Simulation summary

Formula	Theory	Remark	Result
Si_Rh defect 4.0 Å below the Rh(110) surface	rev-vdW-DF2	this method missed its lab check on pure metals	Si-for-Rh substitution energy vs. solid silicon and rhodium -1.36 eV; segregation energy relative to the equivalent site 5.2 Å below the surface (negative if this site is favored) -0.04 eV
S in place of one Ir atom 2.2 Å below the stepped Ir(211) surface	r²SCAN+rVV10 on rescaled rev-vdW-DF2 geometries	the same calculation in rev-vdW-DF2 missed its lab check on pure metals; metastable, as the impurity lies over 1 eV lower away from the site	substitution energy of S for Ir (S referenced to gas-phase H<sub>2</sub>S minus H<sub>2</sub>, Ir to solid Ir) 2.05 eV; segregation energy relative to the equivalent site 4.6 Å below the surface (negative if this site is favored) -0.66 eV